DFT results

At the r2SCAN+rVV10 level, ZnC2 (zinc carbide) (space group P-6m2) shows an enthalpy of formation of 0.04 eV atom⁻¹. According to HSE06, KBr3 (potassium tribromide) (space group Pnnm) has a calculated electronic band gap of 3.25 eV. According to rev-vdW-DF2, Na2AsS2Cl (space group Pc) has a calculated electronic band gap of 1.43 eV. According to r2SCAN, InTi4C2S (space group P-6m2) has a net spin moment of 0.00 μB/atom. According to r2SCAN, Ir2Nb3Li21Te4 (space group P4/nmm) (spin polarization neglected) has an atomic volume of 20.6 Å³/atom. At the r2SCAN level, calcium ferrite-type strontium indium oxide shows a net spin moment of 0.00 μB/atom. At the r2SCAN level, CsInCl2F2 (space group P4/mmm) shows a net spin moment of 0.00 μB/atom. According to r2SCAN+rVV10, Li3BaCd2P3 (space group R3m) has an atomic volume of 20.4 Å³/atom. According to r2SCAN, PdSrGe3 (space group I4mm) has an atomic volume of 20.8 Å³/atom. According to Boltzmann equation in r2SCAN, Hg2GeS4 (space group Pmn21) has a r²SCAN-calculated mean κph at 300 K of 0.58 W/m-K. At the r2SCAN level, La5NS4 (space group R-3m) shows a net spin moment of 0.00 μB/atom. At the DD-RSH-CAM with spin-orbit coupling level, NbCs2O3F (space group Cm) shows a calculated smallest vertical gap relative to the band gap Eg, both from DD-RSH-CAM of 1.04 eV. At the r2SCAN level, Mo4Zn3Li2N8 (space group P-3m1) shows a net spin moment of 0.00 μB/atom. According to PBE, MoH2 (molybdenum dihydride) (space group P63mc) has a min ω_opt(Γ) of 172 cm-1, a maximum phonon frequency ω_max at the Gamma point (no NAC) of 1452 cm-1 and a ν(H) with the other atoms fixed of 1159 cm-1. According to r2SCAN+rVV10, K3BAs2 (space group C2/c) has an enthalpy of formation of -0.44 eV atom⁻¹. According to PBEsol, Reuss's bound at 300 K, Al3Hf2 (space group Fdd2) has a PBEsol-calculated K_Reuss at 300 K of 115.5 GPa. At the PBEsol level, SrTl3 (space group Fm-3m) (wavelength: 532, thickness: 10) shows a minimum plasma frequency over polarization directions of 5.99 eV, a principal plasma energy ratio ħω_p,mid/ħω_p,max of 1, a R(532 nm) of 74 %, a Q_LSP (−ε′/ε″) at 532 nm of 1.04, a CIE L* of 89 and a color coordinate a* of -1. At the r2SCAN level, Tl2Pt (space group Fm-3m) shows a mass per unit volume of 13.60 g cm⁻³, an energy above the convex hull of competing phases of 5 meV atom⁻¹, a cohesive energy per atom of 3.41 eV atom⁻¹ and a density of states at the Fermi level of 0.35 per eV per atom. According to HSE06, SnBaLi2S4 (space group I-42m) has a calculated direct band gap of 3.58 eV. As measured, SnBaLi2S4 (I-42m) has a band gap of 3.07 eV (tetragonal). According to PBEsol, AuSb8 (space group P-3m1) has an enthalpy of formation of -0.02 eV atom⁻¹. According to HSE06, AlTlTe2 (space group I4/mcm) has a calculated direct band gap of 1.01 eV. At the HSE06 level, Rb2TeBr2Cl4 (space group I4/m) shows a calculated direct band gap of 3.25 eV. According to r2SCAN, HfSb (space group P63/mmc) has a net spin moment of 0.00 μB/atom. At the r2SCAN level, HfScC2 (space group R-3m) shows a mass per unit volume of 8.13 g cm⁻³, an energy above the convex hull of competing phases of 124 meV atom⁻¹, a cohesive energy per atom of 7.12 eV atom⁻¹ and a density of states at the Fermi level of 0.46 per eV per atom.